DFT results

Q: What does PET-OMAD-S (machine-learned potential) give for InAlN$_{2}$ (space group P2/m) (P2/m configuration, 56% heteroatomic pairs)?
A: The energy relative to the Pm order with 44% unlike pairs is 11.24 meV/atom.

Task: estimate the rVV10 result for Ge$_{4}$SSe$_{2}$Te (space group Pm) (Pm configuration, 67% heteroatomic pairs).
Answer: energy relative to the Pm order with 44% unlike pairs -1.120 meV/atom

Task: estimate the DFT (PBEsol) result for Al$_{2}$SbBi (space group Pm) (Pm configuration, 56% heteroatomic pairs).
Answer: energy relative to the Pm order with 44% unlike pairs -1.071 meV/atom